Calculated properties

low-density amorphous structure of InGaZnO4 at 5.53 grams per cubic centimetre, O atom (of a hydroxyl; neighbours Ga at 1.93 Å (which has 4 O), Zn at 2.03 Å (5 O); H at 0.968 Å; 0.97 Å from the defect) at interstitial H (charge -1; as a hydroxyl; nearest metals Ga at 2.4 Å, Zn at 2.5 Å, In at 3.1 Å, Ga at 3.4 Å and Zn at 3.6 Å) | HSE06 on r2SCAN geometries (remark: such values missed their lab check; a learned potential made the glass; metals trap two of the electrons, and in HSE06 such forms are almost never as stable as charge +1; includes a lasting rearrangement of the glass) | quadrupole coupling C_Q of ¹⁷O -6.74 MHz | field-gradient asymmetry η 0.59